Compound & Symmetry & Method & Result & experiment \\
\hline
CaF2 & Fm-3m & GGA-PBE & unit-cell parameter a 5.516 Å; density 3.090 g/cc; mean nearest-neighbour distance 2.388 Å & a = 5.464 Å (298 K), density 3.18 g/cm³ (natural) \\
MgCdB4H16 & Cmm2 & GGA-PBEsol & unit-cell parameter a 8.194 Å; unit-cell parameter b 8.278 Å; c-axis length 5.658 Å; density 1.697 g/cc; mean nearest-neighbour distance 1.303 Å & - \\